Simulation summary

freestanding HfO2 membrane with (111) faces and 5 cation layers, derived from the polar oIII polymorph (Pca2_1), polar axis c, with 2 × (O replaced by 2 F) on each face per 45 Å² cell / r2SCAN+rVV10 (remark: not checked against measurements; it may have no barrier to the lower form; only metastable) / mean bond length of F bound to 1 cation (at the polarization's positive face): 1.91 Å / mean Bader charge of F bound to 1 cation (at the polarization's positive face): -0.68 e / mean bond length of F bound to 2 cations (at the polarization's positive face): 2.10 Å / mean Bader charge of F bound to 2 cations (at the polarization's positive face): -0.75 e / mean bond length of O bound to 3 cations (at the polarization's positive face): 2.13 Å / mean Bader charge of O bound to 3 cations (at the polarization's positive face): -1.31 e
amorphous ternary oxide containing gallium and zinc in a mole ratio of 1 to 1, O atom (bonded to 3 Ga; 2.94 Å from the defect) at an O vacancy (charge 0; the missing O was bonded to 3 Ga; nearest metals Ga at 1.5 Å, Ga at 1.7 Å, Ga at 2.7 Å, Zn at 3.1 Å and Zn at 3.2 Å) / r2SCAN meta-GGA (remark: not checked against measurements; a learned potential made the glass; with the core hole its sign may differ) / initial-state O 1s binding-energy shift (relative to its element's mean in the defect-free film): -0.19 eV / initial-state O 1s binding-energy shift (relative to the same atom without the defect): -0.31 eV